r2SCAN+U run on Rb2Cu3CrF12 (C2/m) finished: Rb 4p electron count per atom (filled states) = 6.0, occupied Rb 4p band center relative to the valence band maximum = -8.39 eV, Cu 3d electron count per atom (filled states) = 9.1, occupied Cu 3d band center relative to the valence band maximum = -2.61 eV, Cr 3d electron count per atom (filled states) = 3.7, occupied Cr 3d band center relative to the valence band maximum = -3.33 eV
r2SCAN meta-GGA run on YZrSbO6 (P-31c) finished: Sb 5p electron count per atom (filled states) = 1.0, occupied Sb 5p band center relative to the valence band maximum = -4.15 eV, O 2p electron count per atom (filled states) = 5.0, occupied O 2p band center relative to the valence band maximum = -1.78 eV
r2SCAN+rVV10 run on CdGaAlTeS3 (P1) finished: Te 5s electron count per atom (filled states) = 1.7, occupied Te 5s band center relative to the valence band maximum = -10.19 eV, Te 5p electron count per atom (filled states) = 4.5, occupied Te 5p band center relative to the valence band maximum = -1.53 eV, S 3p electron count per atom (filled states) = 4.8, occupied S 3p band center relative to the valence band maximum = -2.51 eV
r2SCAN+rVV10 run on Ba2Pd6BiTe (C2/m) finished: Bi 6p electron count per atom (filled states) = 3.7, DOS-weighted average of E − E_F over occupied Bi 6p states = -3.25 eV, Te 5s electron count per atom (filled states) = 1.7, DOS-weighted average of E − E_F over occupied Te 5s states = -12.69 eV, Te 5p electron count per atom (filled states) = 4.4, DOS-weighted average of E − E_F over occupied Te 5p states = -4.40 eV
r2SCAN+rVV10 run on Cs2TlRhBr6 (Fm-3m) finished: Cs 5p electron count per atom (filled states) = 6.0, occupied Cs 5p band center relative to the valence band maximum = -7.13 eV, Tl 6s electron count per atom (filled states) = 1.8, occupied Tl 6s band center relative to the valence band maximum = -3.83 eV, Tl 6p electron count per atom (filled states) = 1.0, Rh 4d electron count per atom (filled states) = 7.8
r2SCAN meta-GGA run on Ba4SrZn5 (P4/mmm) finished: Ba 5p electron count per atom (filled states) = 6.0, DOS-weighted average of E − E_F over occupied Ba 5p states = -14.08 eV, Zn 3d electron count per atom (filled states) = 10, DOS-weighted average of E − E_F over occupied Zn 3d states = -7.20 eV
r2SCAN meta-GGA run on YZrFe10 (Pmmm) finished: Y 4d electron count per atom (filled states) = 2.3, DOS-weighted average of E − E_F over occupied Y 4d states = -2.21 eV, Zr 4d electron count per atom (filled states) = 3.1, DOS-weighted average of E − E_F over occupied Zr 4d states = -2.33 eV, Fe 3d electron count per atom (filled states) = 6.8, DOS-weighted average of E − E_F over occupied Fe 3d states = -2.41 eV
r2SCAN+rVV10 run on Rb4I3Br (Cmmm) finished: Rb 4p electron count per atom (filled states) = 6.0, occupied Rb 4p band center relative to the valence band maximum = -9.39 eV, I 5p electron count per atom (filled states) = 5.7, occupied I 5p band center relative to the valence band maximum = -0.48 eV, Br 4p electron count per atom (filled states) = 5.8, occupied Br 4p band center relative to the valence band maximum = -0.94 eV
r2SCAN meta-GGA run on LaRhAg (Pmma) finished: La 5d electron count per atom (filled states) = 2.1, DOS-weighted average of E − E_F over occupied La 5d states = -2.25 eV, La 4f electron count per atom (filled states) = 0.2, DOS-weighted average of E − E_F over occupied La 4f states = -1.76 eV, Rh 4d electron count per atom (filled states) = 8.4, DOS-weighted average of E − E_F over occupied Rh 4d states = -2.11 eV
r2SCAN+rVV10 run on C20H8N2S4 (P2_1/c) finished: S 3p electron count per atom (filled states) = 3.7, occupied S 3p band center relative to the valence band maximum = -3.64 eV
r2SCAN+U run on La2MgCrO6 (C2/m) finished: O 2p electron count per atom (filled states) = 4.9, occupied O 2p band center relative to the valence band maximum = -2.62 eV
r2SCAN+U+rVV10 run on TlCuBr5 (C2/c) finished: Tl 6s electron count per atom (filled states) = 1.2, occupied Tl 6s band center relative to the valence band maximum = -5.89 eV, Tl 6p electron count per atom (filled states) = 1.4, Cu 3d electron count per atom (filled states) = 9.5, occupied Cu 3d band center relative to the valence band maximum = -3.32 eV, Br 4p electron count per atom (filled states) = 5.3
r2SCAN meta-GGA run on LaRhPtIn (P-6m2) finished: La 5d electron count per atom (filled states) = 2.1, DOS-weighted average of E − E_F over occupied La 5d states = -2.51 eV, La 4f electron count per atom (filled states) = 0.2, DOS-weighted average of E − E_F over occupied La 4f states = -1.95 eV, Rh 4d electron count per atom (filled states) = 8.5, DOS-weighted average of E − E_F over occupied Rh 4d states = -1.81 eV
r2SCAN meta-GGA run on K3BaAc2O6 (C2/m) finished: Ac 5f electron count per atom (filled states) = 0.5, DOS-weighted average of E − E_F over occupied Ac 5f states = -0.99 eV, O 2p electron count per atom (filled states) = 5.0, DOS-weighted average of E − E_F over occupied O 2p states = -1.05 eV
r2SCAN meta-GGA run on LaYZn2Ge2 (P63/mmc) finished: Zn 3d electron count per atom (filled states) = 9.9, DOS-weighted average of E − E_F over occupied Zn 3d states = -7.68 eV, Ge 4s electron count per atom (filled states) = 1.5, DOS-weighted average of E − E_F over occupied Ge 4s states = -8.97 eV, Ge 4p electron count per atom (filled states) = 3.6, DOS-weighted average of E − E_F over occupied Ge 4p states = -2.64 eV
r2SCAN meta-GGA run on MnRuPtAl (F-43m) finished: Mn 3d electron count per atom (filled states) = 5.5, DOS-weighted average of E − E_F over occupied Mn 3d states = -2.91 eV, Ru 4d electron count per atom (filled states) = 7.6, DOS-weighted average of E − E_F over occupied Ru 4d states = -2.37 eV, Pt 5d electron count per atom (filled states) = 9.0, DOS-weighted average of E − E_F over occupied Pt 5d states = -4.31 eV
r2SCAN meta-GGA run on MgRuIrSb (F-43m) finished: Sb 5p electron count per atom (filled states) = 3.4, DOS-weighted average of E − E_F over occupied Sb 5p states = -5.88 eV
r2SCAN meta-GGA run on Ca2Al3Sn (R-3m) finished: Al 3p electron count per atom (filled states) = 2.5, DOS-weighted average of E − E_F over occupied Al 3p states = -3.07 eV, Sn 5s electron count per atom (filled states) = 1.4, DOS-weighted average of E − E_F over occupied Sn 5s states = -7.38 eV, Sn 5p electron count per atom (filled states) = 3.3, DOS-weighted average of E − E_F over occupied Sn 5p states = -2.80 eV
r2SCAN meta-GGA run on TlTh2(PO4)3 (C2/c) finished: Tl 6s electron count per atom (filled states) = 1.9, occupied Tl 6s band center relative to the valence band maximum = -1.73 eV, Tl 6p electron count per atom (filled states) = 0.4, occupied Tl 6p band center relative to the valence band maximum = -3.00 eV, Th 6d electron count per atom (filled states) = 1.3, occupied Th 6d band center relative to the valence band maximum = -3.99 eV
r2SCAN meta-GGA run on SrLaIn (P3m1) finished: In 5p electron count per atom (filled states) = 2.8, DOS-weighted average of E − E_F over occupied In 5p states = -0.95 eV
r2SCAN meta-GGA run on SrLaPd4Si4 (P4/mmm) finished: La 5d electron count per atom (filled states) = 2.2, DOS-weighted average of E − E_F over occupied La 5d states = -2.58 eV, La 4f electron count per atom (filled states) = 0.2, DOS-weighted average of E − E_F over occupied La 4f states = -2.42 eV, Pd 4d electron count per atom (filled states) = 9.3, DOS-weighted average of E − E_F over occupied Pd 4d states = -3.72 eV
r2SCAN+rVV10 run on La8Sb4AsSe3 (R-3m) finished: La 5d electron count per atom (filled states) = 2.0, La 4f electron count per atom (filled states) = 0.2, DOS-weighted average of E − E_F over occupied La 4f states = -2.05 eV, Sb 5s electron count per atom (filled states) = 1.5, DOS-weighted average of E − E_F over occupied Sb 5s states = -9.11 eV, Sb 5p electron count per atom (filled states) = 3.7
r2SCAN meta-GGA run on Ca2OsIO6 (C2/m) finished: Os 5d electron count per atom (filled states) = 4.8, occupied Os 5d band center relative to the valence band maximum = -6.11 eV, I 5p electron count per atom (filled states) = 4.4, occupied I 5p band center relative to the valence band maximum = -2.74 eV, O 2p electron count per atom (filled states) = 4.9, occupied O 2p band center relative to the valence band maximum = -3.65 eV
r2SCAN meta-GGA run on Eu6UO12 (R-3) finished: Eu 5d electron count per atom (filled states) = 1.1, occupied Eu 5d band center relative to the valence band maximum = -3.01 eV, Eu 4f electron count per atom (filled states) = 6.2, occupied Eu 4f band center relative to the valence band maximum = -0.99 eV, U 6d electron count per atom (filled states) = 1.7, occupied U 6d band center relative to the valence band maximum = -4.18 eV